DFT results

Crystal & Symmetry & Functional & Result \\
\hline
beryllium acetylide & P4$_{2}$/mnm & r2SCAN+rVV10 & crystal density 1.905 g/cc; average nearest-neighbor distance 1.414 angstrom; unit-cell parameter a 3.349 angstrom; ⟨d⟩ from the Be site to its 2 NNs 1.743 angstrom \\
Ba$_{2}$SrWO$_{6}$ & C2/m & r²SCAN & crystal density 6.731 g/cc; average nearest-neighbor distance 2.131 angstrom; unit-cell parameter a 10.44 angstrom; b lattice parameter 6.036 angstrom; c-axis length 6.138 angstrom; β (conventional cell) 125.0 degrees \\